Q: What does DFT (r2SCAN) give for Y7Sc24MoO48 (R-3)?
A: The heat of formation is -3.77 eV per atom.

Q: What does r2SCAN+rVV10 give for Th3MgBi5 (P63/mcm, #193)?
A: The K0 is 73 GPa.

Q: What does DFT (r2SCAN) give for the (100) surface of SrLa17Sc6O36 (P1)?
A: The surface energy is 1.03 J m⁻².

Task: estimate the r2SCAN+rVV10 result for the (102) surface of Zn4TeSe3 (I-42m).
Answer: IP 5.79 eV

Task: estimate the r2SCAN+rVV10 result for calcium scandium oxide (001) (Pnma, #62).
Answer: surface energy 1.39 J m⁻²

Task: estimate the the study of adsorption in HSE06+D4 (starting from r2SCAN's structures) result for PbSb2O6-type calcium metaantimonate (0001) (P-31m, #162).
Answer: H2O adsorption energy (HSE06+D4) -1.24 eV

Task: estimate the r2SCANh result for CdSiN2 (Pna21, #33).
Answer: mean atomic volume 11.8 Å³/atom

Q: What does the study of adsorption in the RPA (on RPBE's orbitals and structures) give for Hf11N12 (001) (P-1, #2)?
A: The energy of on-top CO relative to the most favourable alternative site in the random-phase approximation is -0.39 eV.

Q: What does DFT (r2SCAN) give for RbIn (R-3m)?
A: The density ρ is 2.97 g/cm3, the E_hull (compound itself excluded from the hull) is 40 meV/atom, the energy of cohesion is 1.76 eV per atom and the electronic density of states at the Fermi level N(EF) is 0.58 per eV per atom.

Q: What does DFT (r2SCAN) give for Sc3Se (Cmcm)?
A: The K0 is 73 GPa.

Task: estimate the DFT (r2SCAN) result for Hf2Ti3Ge4 (021) (Pnma, #62).
Answer: E_vac − EF 4.07 eV

Task: estimate the r2SCAN+rVV10 result for the (100) surface of RbTlS4 (P1).
Answer: surface energy 0.27 J m⁻²

Task: estimate the DFT (r2SCAN) result for Hg7Cd16OsSe16S8 (P1, #1).
Answer: net magnetization 0.00 μB/atom

Task: estimate the HSE06 with spin-orbit coupling where it matters, over all directions result for Ba2MgUO6 (Fm-3m, #225) (remark: or more).
Answer: electron effective mass 50.00 m_0

Task: estimate the DFT (r2SCAN) result for the (10-12) surface of hcp Sc (P63/mmc).
Answer: surface energy 1.38 J m⁻²

Q: What does DFT (r2SCAN) give for OsGe32Si31 (221) (P-43m, #215) (remark: may be polar)?
A: The surface energy is 1.47 J m⁻².

Task: estimate the DFT (r2SCAN) result for Co2Al3 (I4/mmm).
Answer: E_form of the lowest-energy stoichiometric antisite pair 1.93 eV

Task: estimate the DFT (r2SCAN) result for Mn3Ir5 (Cmmm, #65).
Answer: mean atomic volume 13.8 Å³/atom

Q: What does hybrid DFT (HSE06) give for KSrP (Pnma, #62)?
A: The calculated Eg is 2.21 eV.

Task: estimate the DFT (r2SCAN) result for Lu2Ni2Pb (Cmmm, #65).
Answer: heat of formation -0.51 eV per atom

Task: estimate the DFT (r2SCAN) result for Lu2In (11-20) (P63/mmc, #194).
Answer: E_vac − EF 3.49 eV

Q: What does DFT (r2SCAN) give for Ti3ZnO (Pm-3m, #221)?
A: The calculated Eg is 0.00 eV.

Q: What does r2SCAN+rVV10 give for the neutral Al vacancy in potassium metaaluminate (I-42d, #122)?
A: The change in total cell magnetization due to one vacancy is 3 μB.

Q: What does r2SCAN+rVV10 give for ZnInAsTe (01-12) (R3m, #160) (remark: may be polar)?
A: The surface energy is 0.76 J m⁻².